Compound	Space group	System	Functional	Remark	Result
an extra W atom in amorphous TiO2	-	charge +6, mean over cells	r2SCAN	not checked against measurements; a learned potential made the glass; a saddle is unconfirmed; a lower path may be missing	Em (10 Å, from lowest-energy site) 4.82 eV
amorphous multicomponent oxide with In, Ga and Zn cations in a mole ratio of 2:3:1	-	Ga atom (with a share of the trapped electrons; neighbours O at 1.88, 1.90 and 1.91 Å; nearest metal Ga at 2.38 Å; 2.33 Å from the defect) at interstitial H (charge -1; as a hydroxyl; nearest metals Ga at 2.1 Å, Ga at 2.3 Å, In at 2.4 Å, Zn at 2.7 Å and Zn at 3.2 Å)	HSE06 on r²SCAN geometries	such values missed their lab check; a learned potential made the glass; the structure isn't a minimum in HSE06; metals trap two of the electrons, and in HSE06 such forms are almost never as stable as charge +1	C_Q (e²qQ/h) of ⁷¹Ga -24.9 MHz; EFG tensor asymmetry 0.74
atomic I adsorbed on Ru(0001) precovered with 1.9 (MeCp) per nm²	-	1.59 nm² cell	rev-vdW-DF2	-	shortest interfacial I–Ru bond, adsorbate I to surface Ru 2.75 Å
substitutional carbon (C_O) with additional hydrogen near the a-HfO₂/a-In₃GaZn₂O₈ heterointerface	-	6.4 Å into the amorphous In3GaZn2O8 from interface 2	HSE06	one site in one model; one charge is only metastable; the glass itself may hold the carrier; the passivant doesn't stay bonded at the defect; includes a wider rearrangement of the stack; this method missed its lab check	(+7/+5) charge transition level above the a-In₃GaZn₂O₈ VBM 2.49 eV
amorphous indium-zinc oxide (1:3 In:Zn)	-	O atom (bonded to 2 In and 2 Zn; 2.99 Å from the defect) at an O vacancy holding one H (charge -1; as H on metal; the missing O was bonded to 3 In and 1 Zn; nearest metals In at 1.6 Å, In at 2.0 Å, Zn at 2.3 Å, In at 2.7 Å and In at 3.6 Å)	LAK on r²SCAN geometries	such values missed their lab check; a learned potential made the glass; it may ionize in a larger cell; metals trap two of the electrons, and in HSE06 such forms are almost never as stable as charge +1	¹⁷O NMR quadrupolar coupling parameter C_Q 2.58 MHz
chlorinated α-Al2O3(0001), with 5.1 terminal Cl and 5.1 bridging OH per nm²	-	N atom (in C9H24HfN3; bonded to 2 C and Hf, and to Al of the surface; one of 2 alike) of the adsorbed product of the step O-H* + Hf(NEtMe)4 → O-Hf(NEtMe)3* + HNEtMe, coverage 0.73 per nm²	r²SCAN ΔSCF on r²SCAN+rVV10 geometries	not checked against measurements; the product may have lower forms	binding-energy offset of the N 1s photoemission line from that of N bonded to one Hf and 2 C in Hf(NMeEt)4 gas 2.54 eV; initial-state N 1s binding energy shift with respect to N bound to 2 C and Hf in gaseous TEMAH 3.29 eV; final-state term ΔE_final of the N 1s binding-energy shift from N with 2 C and one Hf as nearest neighbours in Hf(NEtMe)4 vapour -0.75 eV
plasma-free ALD of Ir metal on Ir(111) by successive pulses of Ir(CH₂CHCH₂)(CO)₃, CH₃CH₂I and H₂	-	doses: 10 Pa for 2 s then 100 Pa for 10 s then 100 Pa for 10 s, with 5 s purges	a mean-field microkinetic model on r²SCAN+rVV10//rev-vdW-DF2 (worse than guessing on published processes)	this model missed its lab check; the model has no sink for the precursor's carbon, so any that stays limits growth; no sign that the precursor is stable; the window has gaps; near this end, growth that counts as self-limited may still rise with the dose	top of the ALD temperature window over a 50 to 400 °C sweep 300 °C
gaseous P(SH)3	-	name: tris(sulfanyl)phosphine	binary-encounter-Bethe (BEB) theory on G0W0 levels//ωB97X-D3(BJ)	not checked against measurements	total electron impact ionisation cross-section at 70 eV 16.6 Å²; total electron impact ionisation cross-section at 100 eV 15.4 Å²; total electron impact ionisation cross-section at 200 eV 11.4 Å²; total electron impact ionisation cross-section at 500 eV 6.29 Å²; total electron impact ionisation cross-section at 1000 eV 3.72 Å²
ceria (CeO2)	Fm-3m	Ru on Ce's site	HSE06	-	PL FWHM (300 K, hole capture, initial charge +1) 0.69 eV
clean β-Si₃N₄(0001) slab	-	C atom (bonded to 2 H, N and C; C-N 1.50 Å, C-C 1.52 Å) of intact adsorbed Hf(NEtMe)4, coverage 0.67 per nm²	HSE06 ΔSCF on r²SCAN+rVV10 geometries	not checked against measurements; the surface is metastable, as it has a lower form; partly dissociated, with a bond stretched by over 18%	XPS chemical shift of C 1s vs. C bonded to 2 H, N and C in Hf(NEtMe)4(g) -0.20 eV
the aqueous oxidation of the Si-Ge bond of Si(OH)3-GeH3 (a cluster model of SiGe) by H2SO5	-	3 further explicit waters, etchant at 1 mol/L, its parts already together, multistep oxidation	r²SCAN-D4/SMD//B3LYP-D4	this method missed its lab check; the change with temperature is unreliable; ωB97M-V's barriers for Ge and SiGe are far above those from measured etch rates	log10 of the pseudo-first-order Eyring rate constant per bond in s⁻¹ at 80 °C and 1 mol/L preassociated etchant 2.8; log10 of the pseudo-first-order Eyring rate constant per bond in s⁻¹ at 130 °C and 1 mol/L preassociated etchant 3.0
the reaction CH3CH(CH3)O* → CH3CHCH3* + O* on Si/Ti-terminated C54-TiSi2(131) (axes a < b < c)	-	-	harmonic transition-state theory on optB88-vdW//rev-vdW-DF2	the same calculation in rev-vdW-DF2 missed its lab check on barriers	log10 of the forward rate constant in s⁻¹ at 200 °C 3.0; log10 of the forward rate constant in s⁻¹ at 300 °C 4.8; log10 of the forward rate constant in s⁻¹ at 400 °C 6.0; base-10 logarithm of the per-site reverse rate constant in s⁻¹ at 300 °C and unit coverages -2.5
amorphous multicomponent oxide with In, Ga and Zn cations in a mole ratio of 3:2:1	-	O atom (neighbours Ga at 1.84 Å (which has 4 O), Ga at 1.88 Å (4 O), Zn at 2.00 Å (5 O)), defect-free, quenched sample 8, 1 eV broadening, energy scale calibrated to ZnO's measured peak	r²SCAN with a full core hole	such values missed their lab check; a learned potential made the glass	O K-edge absorption threshold (taken at a cross-section of 0.25 Mb) 532.65 eV; centre of gravity of the oxygen K-edge X-ray absorption spectrum over 528–548 eV 538.72 eV; X-ray absorption peak energy Ep (O K edge, 1st of 3 peaks) 534.6 eV; O K-edge absorption peak energy (2nd of 3 peaks) 537.7 eV; hν at O K-edge XAS peak 3 of 3 542.7 eV
a free-standing (111) film of 6 cation layers cut from polar orthorhombic (Pca21) ZrO2	-	polar axis c, with 1 × (OH⁻ added on the positive face and H⁺ added on the negative face), doped with 2 La for Zr and 1 O vacancy per 46 Å² cell, dopants in the middle layers	r²SCAN+rVV10	not checked against measurements; the doped film is only metastable; sensitive to the arrangement of H; its sign can depend on which middle layer the dopants took	doping-induced shift of the vacuum level at the positive polar face relative to that at the negative polar face 0.31 eV
amorphous SiO₂ with a surface concentration of 1.4 free –OH sites/nm²	-	etch step (*O)3SiF + HF(g) + NH3(g) → (*O)2SiF2 + *OH + NH3(g) (HF breaking the Si-O back bond, with NH3 as the proton's relay), at the Si that starts bonded to F at 1.58, O at 1.62, O at 1.64 and O at 1.66 Å, whose 1.66 Å bond breaks, 1.45 nm² cell	RPBE//r²SCAN+rVV10	r2SCAN+rVV10 missed its lab check on barriers; a barrierless path may exist; a higher saddle may lie on the way; one patch of a glass that a learned potential made; one site of one small amorphous model; the saddle covers only a later part of the step; the surface is metastable, as it has a lower form	forward barrier from the adsorbed state 0.09 eV; transition-state energy relative to the separated reactants -0.45 eV
CH₃CHCH₂* dissociation to CH₃CHCH* + H* over Si-precovered, Si-terminated CoSi₂(111) (16.1 adatoms/nm²)	-	1.12 nm² cell	rev-vdW-DF2	this method missed its lab check on clean surfaces' barriers; the barrier may be too high, as the path starts above the reactants' lowest state	energy barrier for the surface reaction from the adsorbed initial state 1.67 eV; transition-state energy relative to the separately adsorbed products 1.34 eV; energy of the activated complex relative to the reactant in the gas phase 0.43 eV; ΔEa,app (covered − clean), with gas-phase reference states 0.40 eV